Computed values

| Formula | Symmetry | System | expt. | Method | Remark | Result |
|---|---|---|---|---|---|---|
| strontium titanium oxide | P2_1/m | - | SrTiO3 (Pm-3m): formation enthalpy -400.9 kcal/mol (298 K) | LDA | doubtful: it includes the strain energy of another functional's geometry | energy of formation -3.44 eV/atom |
| NaPS2 | C2/c | using the NaAsS2 cell parameters | - | HSE06 | - | calculated band gap 1.73 eV |
| Ag5Ti | P4/mmm | using the ZrAg5 cell parameters | - | rev-vdW-DF2 | - | density of states within about 0.2 eV of the Fermi level 0.625 states/eV per atom; spin polarisation near the Fermi level 1.27 %; largest spin moment on one atom 0.762 μB |
| Ti4Fe | I4/m | - | - | PBEsol | - | energy of formation -0.17 eV/atom |
| Mg5Sr | F-43m | - | - | PET-OMAD-S (machine-learned potential) | - | bulk modulus 29 GPa |
| B2PSb | R3m | - | - | r²SCAN | - | lowest optical phonon at the zone centre (negative if imaginary) 156.3 cm⁻¹; mean lattice thermal conductivity at 300 K 148.1 W/(m K); lattice thermal conductivity across the c axis at 300 K 162.2 W/(m K); lattice thermal conductivity along the c axis at 300 K 119.9 W/(m K); mean lattice thermal conductivity at 300 K with a single isotope of each element 180.1 W/(m K) |
| Cs2Ga2BrCl5 | P1 | +2% biaxial strain in the (001) plane | - | HSE06 | - | calculated smallest direct gap 4.768 eV |
| ordered KIn0.5Ga0.5H2 | Amm2 | - | - | r²SCAN | - | lattice constant a 4.753 Å; lattice constant b 5.471 Å; lattice constant c 12.21 Å; density 2.790 g/cm³; mean distance to the nearest neighbour 1.992 Å |
| ordered Cd0.8Zn0.2Se0.2Te0.8 | I-4m2 | - | - | LDA | - | hole mass (harmonic mean over directions) 0.143 m_e |
| GaMgNiRu | F-43m | - | - | rVV10 | - | density of states within about 0.2 eV of the Fermi level 0.438 states/eV per atom; mean Fermi velocity 5.167 10⁵ m/s; shear modulus (Hill average) 68.97 GPa; Young's modulus (Hill average) 177.9 GPa; elastic constant C11 207.9 GPa; elastic constant C12 107.6 GPa |
| PtPdMg2Sr2Si4 | C222 | (100) biaxial strain, ε = +1.5% | - | r²SCAN | - | lowest optical phonon at the zone centre (negative if imaginary) 73.63 cm⁻¹ |
| CoTa2 | I4/mcm | - | - | r²SCAN | - | density of states within about 0.2 eV of the Fermi level 0.836 states/eV per atom |
| Ga2Ag4ZrSc | P-6m2 | - | - | PBEsol | - | elastic constant C33 202.7 GPa; elastic constant C44 32.96 GPa; Poisson's ratio (Hill average) 0.324; longitudinal speed of sound in a polycrystal 4.477 km/s; transverse speed of sound in a polycrystal 2.286 km/s; elastic Debye temperature 289.6 K |
| HfCo2Ge2 | I4/mmm | - | - | PBEsol | - | density of states within about 0.2 eV of the Fermi level 0.613 states/eV per atom; shear modulus (Hill average) 81.03 GPa; Young's modulus (Hill average) 211.9 GPa; elastic constant C11 259.4 GPa; elastic constant C12 139.1 GPa; elastic constant C13 139.0 GPa |
| ordered Hg0.25Mg0.75S0.25Te0.75 | P3m1 | - | - | PBEsol | - | lowest optical phonon at the zone centre (negative if imaginary) 20.94 cm⁻¹ |
| ordered Mg0.2Hg0.8Se0.8Te0.2 | I-4m2 | (001) biaxial strain, ε = +3.6% | - | r²SCAN | - | energy relative to the unstrained cell 8.534 meV/atom; mean in-plane stress, positive in tension 1.222 GPa |